DFT results

Task: estimate the LAK result for Si on Hf's site in a stack of amorphous HfO2 between TaN(001) electrodes (2.4 Å from the electrode's outer plane at interface 1, at a site bonded to 1 N + 6 O, 8.0×10¹³ per cm²) (remark: one site in one model; includes a wider rearrangement of the stack; only its sign was checked against measurements).
Answer: shift of the electron barrier (positive if the effective work function rises) -0.07 eV

Q: What does hybrid DFT (HSE06) give for V_Zr in monoclinic ZrO2 (total spin moment of 0 μB in the 0 charge state and 1 μB in the -1 charge state)?
A: The mass-weighted displacement ΔQ between the charge states (0/-1) is 5.10 amu^½ Å and the largest displacement of an atom between the charge states (0/-1) is 0.81 Å.